First-principles data

## LiNa3Te2 (space group P-4m2, tetragonal)
r2SCAN results
volume: 29.9 Å³ per atom

## CuK2RbSe2 (space group I4/mmm, tetragonal)
PBEsol+D3 results
volume: 35.8 Å³ per atom

## Na2Pd3Se4 (space group Fmmm, orthorhombic)
vdW-DF3-opt2 results
volume: 22.3 Å³ per atom

## AuMg2Ni (space group Fm-3m, cubic)
revTPSS results
volume: 15.5 Å³ per atom

## LaOSe (space group I4/mmm, tetragonal)
PET-OMAD-S+D3(BJ) (machine-learned potential) results
volume: 20.9 Å³ per atom

## Cu2MoBr6 (space group R-3), +2.4% biaxial strain in the (0001) plane
r2SCAN+D3(BJ) results
volume: 26.6 Å³ per atom

## Hg2S4Si (space group I-42m, tetragonal)
r2SCAN+SOC results
volume: 24.6 Å³ per atom

## Li2GeSe3 (space group Imm2)
HSE06 results
volume: 23.6 Å³ per atom